DFT results

At the r²SCAN+rVV10 level, C2/m Pt3Si(10-1) on Cmce P(010) shows a minimum interfacial distance of 2.26 angstrom and an interface dipole of 0.767 eV.

According to r²SCAN+rVV10, rhombohedral NaTmS2(10-14) covered by fcc Co(100) has a minimum interfacial distance of 2.44 angstrom and an interface dipole of 1.07 eV.

According to r2SCAN, MgZnS2 (P-4m2) has a G of 27 GPa and an E of 70 GPa.

According to r²SCAN+rVV10, HfS2 on ZrSe2 has an interlayer binding energy of 13.7 meV Å⁻², an interlayer spacing of 3.36 angstrom and an interface dipole of -0.00119 eV.

At the r²SCAN+rVV10 level, rock-salt TbN(100) covered by cubic V3Sb(100) (remark: this method failed a lab check: work of separation) shows a work of separation per unit area of 2.49 J/m2.

At the r²SCAN+rVV10 level, fcc Al(110) covered by cubic SrMg(110) shows a work of separation per unit area of 1.49 J/m2, a minimum interfacial distance of 2.80 angstrom and a contact potential V_c of -1.33 eV.

According to r²SCAN+rVV10 with HSE06 band edges, the trigonal SiO2(01-11)/cubic BaSe(100) heterointerface has a valence-band edge of the film above that of the substrate of -2.73 eV and a conduction-band edge of the film above that of the substrate of 2.47 eV.

At the HSE06+SOC level, Al0.4375Ga0.5625As0.25Sb0.75/InAs0.8125Sb0.1875 on InAs(001) shows a conduction-band edge of the second layer above that of the first layer of -1.06 eV, a valence-band edge of the first layer above that of the second layer of 0.130 eV, a theoretical energy gap of the first layer of 1.04 eV and a theoretical energy gap of the second layer of 0.112 eV.

At the r²SCAN+rVV10 level, trigonal Li2ZrF6(10-10) covered by rhombohedral AlF3(01-12) shows a work of separation per unit area of 0.948 J/m2, a minimum interfacial distance of 1.82 angstrom and an interface dipole of 2.03 eV.

At the r²SCAN+rVV10 level, P63/mmc MnTe(10-10) on C2/m BiSe2(10-1) shows a minimum interfacial distance of 2.62 angstrom.

According to r²SCAN+rVV10, P-3m1 MgI2(0001) on P42/mnm SnO2(101) has a work of separation per unit area of 0.281 J/m2, a minimum interfacial distance of 3.14 angstrom and an interface dipole of -0.645 eV.

At the r²SCAN+rVV10 level, cubic RuSi(100) covered by cubic Ca(111) shows a minimum interfacial distance of 2.67 angstrom and an interface dipole of -1.56 eV.

At the r²SCAN+rVV10 level, the Ir(111)/polar orthorhombic hafnia-structured HfO2(110) interface (remark: this method failed a lab check: a work of adhesion's change between two substrates) shows an interface separation energy of 1.90 J/m2, a work of adhesion W_ad (at most 2γ_metal) of 1.90 J/m2 and a Young contact angle θ_Y of 110 degrees.

According to HSE06+SOC, the AlP–InGaP (In fraction 0.3125) heterointerface (substrate: Al0.125Ga0.875P(001)) has a conduction-band edge of the second layer above that of the first layer of 0.495 eV, a valence-band edge of the first layer above that of the second layer of -0.721 eV, a theoretical energy gap of the first layer of 2.21 eV and a theoretical energy gap of the second layer of 1.98 eV.

At the r²SCAN+rVV10 with HSE06 band edges level, Fm-3m Pd(111) on P-3m1 CaZn2As2(0001) (remark: this method failed a lab check: a barrier's change between two metals on one substrate) shows an electron barrier height of 0.877 eV and a hole barrier height of 0.337 eV.

According to r²SCAN+rVV10 with HSE06 band edges, Pm-3m BaZrO3(100) on Fm-3m LaP(100) has a valence-band edge of the film above that of the substrate of -3.46 eV and a conduction-band edge of the film above that of the substrate of 1.15 eV.

At the r²SCAN+rVV10 level, Pn-3m Cu2O(110) on P213 FeSi(110) shows a work of separation per unit area of 2.58 J/m2, a minimum interfacial distance of 1.72 angstrom and an interface dipole of -1.14 eV.

At the r²SCAN+rVV10 level, the Al3Sc(111)/TaC(001) interface shows an interface separation energy of 1.92 J/m2, a work of adhesion W_ad (at most 2γ_metal) of 1.92 J/m2, a Young contact angle θ_Y of 73.7 degrees and an interfacial separation of 2.31 angstrom.

According to r²SCAN+rVV10, trigonal SiO2(10-10) covered by orthorhombic Hf3AlN(021), coincidence cell 2 has a minimum interfacial distance of 1.83 angstrom and an interface dipole of 0.0629 eV.

According to r²SCAN+rVV10 with HSE06 band edges, the rhombohedral AgScO2(01-12)/SiO2(001) [I-42d] heterointerface, coincidence cell 2 has a valence-band edge of the film above that of the substrate of 2.25 eV and a conduction-band edge of the film above that of the substrate of -2.05 eV.

According to r²SCAN+rVV10, tetragonal Rb2HgO2(110) covered by hexagonal Cr2AlC(0001) has a minimum interfacial distance of 1.95 angstrom and an interface dipole of 2.90 eV.

According to r²SCAN+rVV10, tetragonal Ta2Si(112) covered by fcc Au(111) has a work of separation per unit area of 3.31 J/m2, a minimum interfacial distance of 2.46 angstrom and a contact potential V_c of 1.11 eV.

According to r²SCAN+rVV10 with HSE06 band edges, monolayer WS2 on Sc(0001) (remark: this method failed a lab check: a barrier's change between two contacts, against spectra) has an electron barrier height of 0.676 eV and a hole barrier height of 1.39 eV.

At the r2SCAN level, NaCl-type ThGe shows a theoretical E_g of 0.0 eV.